DFT results

Formula & System & Theory & Remark & Result \\
\hline
α-phase Al2O3(0001) surface after hydroxylation, with an areal density of bridging OH of 15.3 nm⁻² & reaction O-H* + O-Zr(C5H5)(NMe2)2* → (O)2Zr(C5H5)(NMe2)* + HNMe2 (later ligand exchange; following O-H* + ZrCp(NMe2)3 → O-Zr(C5H5)(NMe2)2* + HNMe2; the grafted Zr is bonded to one O and two OH of the surface), 1.37 nm² simulation cell & r2SCAN+rVV10 & this method missed its lab check on barriers; no saddle was found & barrier height with respect to the start of the path 0.00 eV; overall activation energy, largest rise from any state to a later one, with desorption included 0.57 eV \\
amorphous SiO2 with an OH density of 4.1 per nm², holding the product of O-H* + MoOCl4 → O-MoOCl3* + HCl & reaction MoOCl3* + H2 → MoHOCl2* + HCl, 1.45 nm² periodic slab model & HSE06-D3(BJ)//r2SCAN+rVV10 & not checked against measurements; one patch of a glass that a learned potential made; the slab has a lower form & barrier height measured from the adsorbed state 1.26 eV; saddle-point energy relative to the isolated reactants 1.22 eV; reaction energy from the separated reactants to the adsorbed products 0.43 eV; reaction energy including product desorption, relative to the separated reactants 0.84 eV; energy required to desorb the gaseous product 0.42 eV \\